First-principles data

With r2SCAN, we obtain for Be at infinite dilution in NbHf₂C₂ (C2/c) a heat of solution of Be of 1.48 eV, a heat of solution of Be at saturation of 1.90 eV and a change of volume by one atom of Be of 5.0 Å³.
Calculations on Zn₂Mg₃Li₉ (Immm) with r2SCAN+rVV10 yield a density of 1.71 g/cm³, an energy above competing phases of 35 meV/atom, a cohesive energy of 1.71 eV/atom and a states at Fermi level of 0.33 per eV per atom.
Calculations on Mg₃Tl₂Cl₈ (C2/m) with r2SCAN+rVV10 yield a density of 3.65 g/cm³, an energy above competing phases of 40 meV/atom and a cohesive energy of 3.49 eV/atom.
With PBEsol, we obtain for WSc₂C₂ (C2/c) a net magnetic moment of 0.0 μB/atom.
With HSE06, we obtain for Cu2CdSnTe2S2 (C2) a calculated least direct gap of 0.91 eV.
With r2SCAN, we obtain for the (110) surface plane of ZnCuSc (Amm2) a surface energy of 1.5 J/m2.
With r2SCAN+rVV10, we obtain for the (110) surface plane of AlNd₃Se₆ (Cmc2₁) (atoms: as cut) (remark: 4f levels left out) a semilocal ionisation energy of 4.80 eV and a semilocal electron affinity of 2.80 eV.
With r2SCAN, we obtain for Sc₃CsTe₄ (P3̄m1) a net magnetic moment of 0.0 μB/atom.
Calculations on Mg₄CuO₅ (I4/mmm) with r2SCAN yield an elongation of the equilibrium shape of 1.11, a flatness of the equilibrium shape of 1, a share of the equilibrium shape on its main form of face of 69 %, a mean surface energy of the equilibrium shape of 0.97 J/m², a formation energy of a 5 nm particle of -2.411 eV per atom and a sphericity of the equilibrium shape of 0.81.
Calculations on YTa7O19 (P-6c2) with HSE06 yield a net magnetic moment of 0.0 μB/atom.
Calculations on Li₂CsP (Pmmn) with r2SCAN yield a density of 2.92 g/cm³ and an energy above competing phases of -13 meV/atom.
With a fit to the RPA's screening (on r2SCAN's bands), we obtain for BiScO4 (P2/c) an inverse range of the screening of 1.38 Å⁻¹.